Calculated properties

Q: What does GGA-PBE give for ordered Hf$_{0.5}$Zr$_{0.5}$Si in P4/mmm, #123?
A: The density of states within about 0.2 eV of the Fermi level is 0.244 states/eV per atom, the mean Fermi velocity is 3.850 10⁵ m/s, the shear modulus (Hill average) is 46.02 GPa, the Young's modulus (Hill average) is 122.1 GPa, the elastic constant C11 is 178.4 GPa and the elastic constant C12 is 135.8 GPa.

Task: estimate the DFT-LDA result for ZrTe$_2$ in P$\bar{3}$m1, #164.
Answer: density of states within about 0.2 eV of the Fermi level 0.314 states/eV per atom and mean Fermi velocity 5.272 10⁵ m/s

Task: estimate the optB88-vdW result for RuIr in P4/mmm, #123.
Answer: density of states within about 0.2 eV of the Fermi level 0.945 states/eV per atom and mean Fermi velocity 6.702 10⁵ m/s

Q: What does r²SCAN give for Pt$_3$Al in Pm$\bar{3}$m, #221 (+1.6% equibiaxial strain in (001), other strain components zero)?
A: The density of states within about 0.2 eV of the Fermi level is 0.685 states/eV per atom, the mean Fermi velocity is 3.879 10⁵ m/s and the mean in-plane stress, positive in tension is 7.989 GPa.

Task: estimate the GGA-PBE result for IrPt$_2$ in Immm, #71 (+3% (001) biaxial strain) (remark: doubtful: the average over energy may be far from the value at the Fermi level itself, and can even change the other way).
Answer: density of states within about 0.2 eV of the Fermi level 1.767 states/eV per atom

Q: What does PW91 give for ordered KIn$_{1.5}$Ga$_{1.5}$ in R3m, #160 (remark: doubtful)?
A: The density of states within about 0.2 eV of the Fermi level is 0.337 states/eV per atom.

Task: estimate the GGA-PBEsol result for GeC in Cm (+2.4% uniaxial strain along [010]).
Answer: density of states within about 0.2 eV of the Fermi level 0.167 states/eV per atom, energy relative to the unstrained cell 6.046 meV/atom and uniaxial stress, positive in tension 6.967 GPa

Task: estimate the DFT-LDA result for ordered FeSe$_{0.5}$Te$_{0.5}$ in P$\bar{6}$m2, #187.
Answer: density of states within about 0.2 eV of the Fermi level 0.996 states/eV per atom, spin polarisation near the Fermi level -10.28 % and largest spin moment on one atom 1.410 μB

Q: What does r²SCAN give for eta-Hf3N2 in R-3m (-2% biaxial strain in the (0001) plane)?
A: The density of states within about 0.2 eV of the Fermi level is 0.270 states/eV per atom, the energy relative to the unstrained cell is 17.64 meV/atom and the mean in-plane stress, positive in tension is -10.35 GPa.

Task: estimate the DFT-LDA result for Hf6ReGa2 in P-62m.
Answer: density of states within about 0.2 eV of the Fermi level 1.014 states/eV per atom

Task: estimate the rev-vdW-DF2 result for TiNbN$_2$ in Pmm2, #25.
Answer: density of states within about 0.2 eV of the Fermi level 0.610 states/eV per atom and mean Fermi velocity 2.843 10⁵ m/s

Task: estimate the GGA-PBE result for an isolated sheet of MoReS$_4$ (in-plane strain: -2.4%, biaxial).
Answer: density of states within about 0.2 eV of the Fermi level 0.470 states/eV per atom, energy relative to the unstrained cell 12.69 meV/atom and mean in-plane stress, positive in tension -3.000 N/m

Q: What does rev-vdW-DF2 give for InBNP in P-6m2 (on the lattice of GaBNP)?
A: The density of states within about 0.2 eV of the Fermi level is 0.143 states/eV per atom.

Task: estimate the r²SCAN result for beta-PtAl.
Answer: density of states within about 0.2 eV of the Fermi level 0.306 states/eV per atom and mean Fermi velocity 10.81 10⁵ m/s

Q: What does r²SCAN+D3(BJ) give for GeSi$_4$C in Imm2, #44?
A: The density of states within about 0.2 eV of the Fermi level is 0.046 states/eV per atom.

Task: estimate the MS2 result for WReSeTe3 in P3m1.
Answer: density of states within about 0.2 eV of the Fermi level 0.529 states/eV per atom

Q: What does revPBE give for Ni$_2$Cu$_3$ in C2/m, #12 (-2% (001) biaxial strain) (remark: doubtful)?
A: The density of states within about 0.2 eV of the Fermi level is 0.748 states/eV per atom.

Task: estimate the rev-vdW-DF2 result for TiPdTe$_4$ in P$\bar{3}$m1, #164.
Answer: density of states within about 0.2 eV of the Fermi level 0.523 states/eV per atom, Drude plasma energy (mean over directions) 2.582 eV, Drude plasma energy (in the basal plane) 2.889 eV, Drude plasma energy (along c) 1.818 eV, resistivity times mean free path, ρλ (mean over directions) 31.17 10⁻¹⁶ Ω m² and resistivity times mean free path, ρλ (in the basal plane) 25.05 10⁻¹⁶ Ω m²

Q: What does DFT-LDA give for Hf$_2$Sn$_2$PI in P4mm, #99 (remark: doubtful)?
A: The density of states within about 0.2 eV of the Fermi level is 0.270 states/eV per atom.

Task: estimate the r²SCAN result for ordered Ru$_2$Ge$_{0.5}$Si$_{0.5}$ in P$\bar{6}$m2, #187.
Answer: density of states within about 0.2 eV of the Fermi level 0.897 states/eV per atom, spin polarisation near the Fermi level -47.51 % and largest spin moment on one atom 1.044 μB

Q: What does GGA-PBE give for MnVN$_2$ in R$\bar{3}$m, #166 (uniaxial strain ∥ [11$\bar{2}$0]: -2%)?
A: The density of states within about 0.2 eV of the Fermi level is 0.700 states/eV per atom, the mean Fermi velocity is 3.554 10⁵ m/s, the spin polarisation near the Fermi level is 8.99 %, the largest spin moment on one atom is 2.591 μB, the energy relative to the unstrained cell is 4.301 meV/atom and the uniaxial stress, positive in tension is -7.605 GPa.

Q: What does DFT-LDA give for TiVAl2 in Pmmm (on the lattice of TiVSi2)?
A: The density of states within about 0.2 eV of the Fermi level is 0.757 states/eV per atom and the mean Fermi velocity is 3.739 10⁵ m/s.

Q: What does GGA-PBEsol give for CoNiAl$_2$ in P2/m, #10 (+0.75% (010) biaxial strain)?
A: The density of states within about 0.2 eV of the Fermi level is 0.719 states/eV per atom, the mean Fermi velocity is 3.326 10⁵ m/s, the spin polarisation near the Fermi level is -34.86 %, the largest spin moment on one atom is 0.655 μB, the energy relative to the unstrained cell is 1.222 meV/atom and the mean in-plane stress, positive in tension is 2.127 GPa.

Task: estimate the r²SCAN result for PbZn$_2$PSb in P4mm, #99.
Answer: density of states within about 0.2 eV of the Fermi level 0.330 states/eV per atom

Q: What does revPBE+SOC give for an isolated sheet of SnSTe?
A: The density of states within about 0.2 eV of the Fermi level is 0.673 states/eV per atom.

Q: What does r²SCAN give for NiSi2 in Fm-3m (-2.25% uniaxial strain along [110])?
A: The density of states within about 0.2 eV of the Fermi level is 0.277 states/eV per atom and the mean Fermi velocity is 6.609 10⁵ m/s.

Q: What does GGA-PBEsol give for BaCd$_2$PSb in P3m1, #156?
A: The density of states within about 0.2 eV of the Fermi level is 0.038 states/eV per atom.

Task: estimate the GGA-PBE result for TiNiCuCd in P4mm, #99.
Answer: density of states within about 0.2 eV of the Fermi level 0.480 states/eV per atom and mean Fermi velocity 4.148 10⁵ m/s

Q: What does GGA-PBE give for α-MoSi2 in I4/mmm?
A: The density of states within about 0.2 eV of the Fermi level is 0.087 states/eV per atom.

Q: What does rVV10 give for TiNbBr6 in Fm-3m (at 1 GPa)?
A: The density of states within about 0.2 eV of the Fermi level is 0.775 states/eV per atom, the spin polarisation near the Fermi level is -0.36 % and the largest spin moment on one atom is 0.682 μB.

Task: estimate the GGA-PBEsol result for CoNi$_3$Si$_4$ in Pm, #6.
Answer: density of states within about 0.2 eV of the Fermi level 0.261 states/eV per atom

Task: estimate the rev-vdW-DF2 result for FeNbSe$_4$ in P$\bar{6}$m2, #187 (uniaxial strain ∥ [11$\bar{2}$0]: +0.75%).
Answer: density of states within about 0.2 eV of the Fermi level 0.729 states/eV per atom, spin polarisation near the Fermi level -15.85 %, largest spin moment on one atom 1.585 μB, energy relative to the unstrained cell 0.383 meV/atom and uniaxial stress, positive in tension 0.860 GPa